crystal	space group	system	method	remark	result
polar Pca2₁ HfO₂ containing Ba on 6.25% of cation sites together with compensating O-site vacancies on 3.12% of O sites	-	(111) film with εxx = εyy = -2% in the film plane, one Hf₃₀Ba₂O₆₂ SQS supercell, homogeneous reversal via space group Pbcm, O atoms traversing the cation planes	r2SCAN+rVV10	this method missed its lab check; real films switch at far lower fields	intrinsic coercive field from the path's steepest slope (forward) 16.2 MV/cm; intrinsic coercive field from the path's steepest slope (backward) 18.7 MV/cm
amorphous Ga-Zn oxide (Ga:Zn = 1:5)	-	Zn atom (bonded to 3 O and 1 H; to 4 O without the defect; 1.90 Å from the defect) at an O vacancy holding two H (charge +2; as one H on metal and a hydroxyl; the missing O was bonded to 2 Ga and 1 Zn; nearest metals Ga at 1.7 Å, Zn at 2.0 Å, Ga at 2.9 Å, Zn at 3.0 Å and Ga at 3.3 Å)	HSE06 on r2SCAN geometries	such values missed their lab check; a learned potential made the glass	quadrupole coupling C_Q of ⁶⁷Zn 27.6 MHz
C-type yttrium(III) oxide	-	H–Ge defect pair (Hᵢ–Ge(Y)), charge state -1, total spin 1/2, Y site with CN = 6 (avg. Y–O 2.28 Å), point group ≈ C1	DD-PBE0 on HSE06 geometries	this charge is never the stable one	net spin on all the Ge atoms 0.45 electrons; net spin on all the H atoms 0.14 electrons; net spin on all the O atoms 0.28 electrons; net spin on all the Y atoms 0.12 electrons
V_Ga + H near the Al₂O₃/GaN(0001) interface	-	interface 1 (Al₂O₃ on Ga-polar GaN(0001)), 3.4 Å into the GaN	TASK	one site in one model; the defect moves or rebonds away from this site; includes a wider rearrangement of the stack; the same calculation in HSE06 missed its lab check	transition level above valence band of GaN (+4/+3) 0.20 eV; transition level above valence band of GaN (+3/-1) 0.97 eV
Ru (elemental ruthenium)	P6₃/mmc	complex of two copper atoms replacing two ruthenium atoms, 96-site supercell, pair separation 3.78 Å, lattice-site separation 3.79 Å, 4 common host neighbors	DFT-r2SCAN	-	change in the relaxation volume on pairing -0.1 Å³; largest displacement of a host atom 0.02 Å; Bader charge of Cu 0.05 e; shortest Cu-Ru distance 2.64 Å; displacement of Cu off the lattice site 0.00 Å
Nb-doped KTaO₃ perovskite (1 Nb replacing Ta per 8 f.u.)	-	sp. gr. R3m, zero applied stress	r2SCAN+rVV10	not checked against measurements	mean bond length of K 2.817 Å; shortest bond of K 2.799 Å; effective coordination number of K 12.0; largest displacement of K from its ideal site 0.02 Å; mean bond length of Ta 1.991 Å; shortest bond of Ta 1.948 Å
α-gallium mononitride	-	N–Mn defect pair (Nᵢ–Mn(Ga)), net charge +1, S = 2 spin state, roughly Cs-symmetric	r2SCAN on HSE06 geometries	a state with opposed spins is lower; not HSE06's ground state	net spin on all the Ga atoms 0.14 electrons; net spin on all the Mn atoms 2.99 electrons; net spin on all the N atoms 0.87 electrons
S in place of one Zr atom 1.1 Å below the Si-terminated ZrSi2(021) surface	-	axes c < a < b, S relaxes off the site	rev-vdW-DF2	metastable, as the impurity lies lower away from the site	height of S above the clean surface's top atoms 0.63 Å; displacement of S from the lattice site 2.28 Å; distance from S to the nearest Si 2.20 Å; distance from S to the nearest Zr 2.73 Å; Bader charge of S -1.02 e; largest displacement of a host atom 0.51 Å
reaction Ni(tmeda)Cl2* + SiH3* → Ni(tmeda)Cl* + SiH3Cl* on Ni/Si-terminated NiSi(010) (axes b < a < c)	-	tmeda: tetramethylethylenediamine	harmonic transition-state theory on r2SCAN+rVV10//rev-vdW-DF2	the same calculation in rev-vdW-DF2 missed its lab check on barriers; the path may rise further; only an estimate, as no saddle converged	log10 of the backward rate constant in s⁻¹ (300 °C, per site at unit coverages) 7.3
AlCl-precovered Ir(111) (4.8 AlCl per nm²) with adsorbed AlCl₃	-	supercell area of 1.03 nm²	r2SCAN+rVV10//rev-vdW-DF2	the same calculation in rev-vdW-DF2 missed its lab check on clean surfaces; an adsorbed state may be short-lived	adsorption energy (negative if bound) -2.39 eV; change in adsorption energy from the clean surface (positive if weaker) 0.07 eV
bare Ge(100), with buckled dimers (p(2×2))	-	C atom (bonded to H, 2 C and Zr; one of 5 alike) of intact adsorbed ZrCp(NMe2)3, coverage 0.78 per nm²	r2SCAN ΔSCF on r2SCAN+rVV10 geometries	not checked against measurements	initial-state part of the C 1s shift (relative to C bonded to H, 2 C and Zr in gaseous ZrCp(NMe2)3) 2.34 eV
non-crystalline Ga₂O₃	-	O atom (bonded to 3 Ga; 3.44 Å from the defect) at interstitial H (charge -1; as H on metal; nearest metals Ga at 1.5 Å, Ga at 2.5 Å, Ga at 2.8 Å, Ga at 3.0 Å and Ga at 3.2 Å)	LAK on r2SCAN geometries	such values missed their lab check; a learned potential made the glass; usually not the lowest form at this charge; includes a lasting rearrangement of the glass	quadrupole coupling C_Q of ¹⁷O 5.13 MHz
amorphous HfO₂ surface at a coverage of 6.7 OH per nm²	-	surface O atom (bonded to 2 H and Hf; donating an H bond to Cl, donating an H bond to O; 1.2 Å below the adsorbate-free surface's top heavy atom) beside reacted SiMe2Cl2 (split into C2H6ClSi (on O) and Cl (on Hf)), surface coverage 0.84 nm⁻²	r2SCAN+rVV10	one small patch, and a learned potential made the glass; other products may be lower	shortest bond length O-H 0.97 Å; longest bond length O-H 1.04 Å; bond length O-Hf 2.18 Å; hydrogen-bond length from H to its acceptor (donated to Cl) 2.49 Å; hydrogen-bond length from H to its acceptor (donated to O) 1.46 Å
amorphous Hf2Si2O5N2	-	reaction Hf-O + NH3 → Hf-NH2 + H-O of one molecule with one Hf-O bond, at one 2.02 Å bond picked for a low transition state, with the attacked Hf bonded to 6 O, and the leaving O to 2 Hf at an angle of 104° to the bond	transition-state theory on r2SCAN+rVV10	not checked against measurements; a learned potential made the glass; other bonds change too; may be several orders of magnitude too high; the search is unsure in glasses with a metal; rough, as the saddle's unstable mode wasn't resolved; includes a lasting rearrangement of the glass; no tunnelling or back reaction	log10 of the rate per bond in s⁻¹ (in equilibrium with the gas at 1 bar, 25 °C) 7.2
SiMe3Cl adsorbed on GaAs(110), with one OH on each top Ga and one H on each top As	-	coverage 0.74 per nm², reacted: split into SiC3H9 (on O) and Cl (on Ga), 1 Si-Cl bond opened	rev-vdW-DF2//r2SCAN+rVV10	not checked against measurements; the surface is metastable, as it has a lower form; other products may be lower	reactive adsorption energy from the gas (negative if exothermic) -1.46 eV
gaseous SnCl3(StBu)	-	name: (tert-butanethiolato)trichlorotin	binary-encounter-Bethe (BEB) theory on G0W0 levels//ωB97X-D3(BJ)	not checked against measurements	electron-impact ionization rate coefficient (Maxwellian electrons, kT = 2 eV) 5.6e-16 m³/s; electron-impact ionization rate coefficient (Maxwellian electrons, kT = 3 eV) 5.3e-15 m³/s; electron-impact ionization rate coefficient (Maxwellian electrons, kT = 5 eV) 3.7e-14 m³/s; electron-impact ionization rate coefficient (Maxwellian electrons, kT = 10 eV) 2e-13 m³/s
bilayer of GaSe-type Ga2SSe (S-Ga-Ga-Se from the bottom) on SnS2 in AbC CaaC stacking	-	site letters run upward, cations lowercase and anions uppercase, layers constrained to equal in-plane lattice constants	rev-vdW-DF2	not checked against measurements; sensitive to the choice of valence shells	energy relative to AbC AbbA stacking 75.62 meV per unit cell; interlayer spacing between the facing atomic planes 3.717 Å
a-HfO₂/a-InGaZn₄O₇ stack	-	In atom (bonded to 5 O at 2.04 to 2.32 Å; 3.1 Å from the defect's centre; 0.5 Å into the amorphous InGaZn4O7 from the interface) at an O vacancy (charge +2; 2.0 Å into the amorphous InGaZn4O7 from the interface) in a stack	HSE06 ΔSCF	atoms' shifts narrowly missed their lab check; one small model of the interface; includes a wider rearrangement of the stack; atoms move off their sites	core-level In 3d binding-energy shift (relative to the same atom without the defect) 0.63 eV
SiH₃SiHSiH₂(a) → SiH₃SiH(a) + SiH₂(a), CoSi₂(110), Co/Si termination	-	-	harmonic transition-state theory on RPBE//rev-vdW-DF2	the saddle has no imaginary mode on a rigid slab; the barrier may be too low, as DFT didn't follow the whole path	log10 of the forward rate constant in s⁻¹ (200 °C) 9.9; log10 of the forward rate constant in s⁻¹ (300 °C) 10.4; log10 of the forward rate constant in s⁻¹ (400 °C) 10.9; log10 of the backward rate constant in s⁻¹ (300 °C, per site at unit coverages) 6.1
gaseous MoBr2(CO)2	-	name: dibromodicarbonylmolybdenum	binary-encounter-Bethe (BEB) theory on G0W0 levels//ωB97X-D3(BJ)	not checked against measurements	peak total electron-impact ionization cross section 19.7 Å²; electron energy at the peak of the ionization cross section 71 eV
ferroelectric LiTaO3	R3c	Rh on Li's site	r2SCAN with HSE06 band edges	a further charge may be stable	lowest stable charge -2 e
HfZrO₄ (hafnium zirconate)	Pc	H–La defect pair (Hᵢ–La(Zr)), polar orthorhombic phase, Hf and Zr in alternate (001) planes, charge -1, spin 1/2, about C1 symmetry, nucleus: H with 1 O at 0.97 Å, 1 Hf at 2.36 Å, 1 Zr at 2.43 Å and 1 La at 2.94 Å, part of the defect, 2.43 Å from the atom with the most spin	DD-PBE0 on HSE06 geometries	this charge is never the stable one	isotropic ¹H hyperfine coupling a 4.72 MHz; axial ¹H hyperfine coupling b (A∥ = a + 2b) 2.37 MHz; net spin on the atom (in its Voronoi cell) 0.006 electrons
the gas-phase abstraction Rh(EtCp)(CO)2 + Cl → Rh(cyclo[C(CH2CH2)CHCHCHCH])(CO)2 + HCl	-	-	r2SCAN-D4//ωB97X-D3(BJ)	the same calculation in ωB97M-V missed its lab check on transition metals' reaction enthalpies	reaction enthalpy at 298 K -25.6 kJ/mol
hydroxylated α-Al₂O₃(0001) slab carrying 15.3 bridging OH groups per square nanometre	-	reaction O-H* + ZrI4 → O-ZrI3* + HI (first ligand exchange), cell area 1.37 nm²	transition-state theory on r2SCAN+rVV10	this method missed its lab check on barriers; a higher saddle may lie on the way; a lower path may exist	log10 of the rate constant of crossing the barrier in s⁻¹ (from the adsorbed state, 100 °C) -8.5; log10 of the rate constant of crossing the barrier in s⁻¹ (from the adsorbed state, 200 °C) -3.9; log10 of the rate constant of crossing the barrier in s⁻¹ (from the adsorbed state, 300 °C) -0.9; log10 of the rate constant of crossing the barrier in s⁻¹ (from the adsorbed state, 400 °C) 1.2